Computed values

r2SCAN meta-GGA run on Zr₃ON₃ (I-43m) finished: atomic volume = 13.8 A^3/atom
the Boltzmann equation for a metal (r2SCAN, scaled by Ziman's formula, with PBEsol's spin-orbit correction) run on YBiTe (P4/nmm), spin-orbit: if heavy finished: phonon-limited resistivity at 77 K from the Ziman formula (r2SCAN, including any spin-orbit correction) = 9.12 micro-ohm cm
r2SCAN+rVV10 run on Cs2Zn3SnTe6 (C2/c), (11-2) surface finished: specific surface energy = 0.33 J/m^2
HSE06 hybrid DFT run on Ba2TiO4 (Pnma), temperature: 300 finished: c-axis lattice thermal conductivity at 300 K from the Boltzmann transport equation with HSE06 = 2.13 W/(m K)
G0W0 from r2SCAN run on Cu4S5 (R3m), start: r²SCAN finished: hot-electron lifetime at 2 eV (G0W0) = 8.9 fs, inelastic mean free path (IMFP) of 2 eV electrons from G₀W₀ = 2.4 nm, G0W0 quasiparticle lifetime of holes 2 eV below the Fermi level = 2.7 fs, hole λ_inel (2 eV, G₀W₀) = 0.4 nm, inelastic mean free path (IMFP) of 5 eV electrons from G₀W₀ = 1.2 nm
isotropic Eliashberg theory in r2SCAN run on NiBe₂ (Fd-3m), spin-orbit: if heavy finished: superconducting critical temperature Tc (isotropic Migdal–Eliashberg, r2SCAN, with any spin–orbit coupling correction) = 0.8 K
r2SCAN meta-GGA run on Sc₇B₁₀S₂ (P-31m) finished: magnetic moment = 0.00 μB per atom
r2SCAN+U with independent particles and r2SCAN+U's gap run on bixbyite-type Ti₂O₃ finished: polarization anisotropy of the absorption onset = 0.00 eV, independent-particle electronic dielectric constant = 6.21, α(589 nm) = 8.65 per μm, maximum theoretical power conversion efficiency (PCE) of a solar absorber layer 30 nm thick = 4.3 % [experimental value: Ti2O3 (R-3c): electronic permittivity = 31.2 (in the basal plane, IR reflectance oscillator fit)]